r2SCAN+rVV10 run on K₂YInCl₆ in R3 finished: effective hole mass parallel to the ab plane = 1.8 m_0, hole effective mass along [001] = 2.4 m_0
r²SCAN run on Y₁₄ScMg in Amm2 finished: maximum integrated spin magnetization within an atomic sphere = 0.61 μB
r²SCAN run on La₆Fe in Pnma finished: density of states at the Fermi energy = 0.95 per eV per atom
r²SCAN run on CaY2 in I4/mmm finished: ε2^inter(3 eV) = 5.1, ε2^inter(5 eV) = 3.0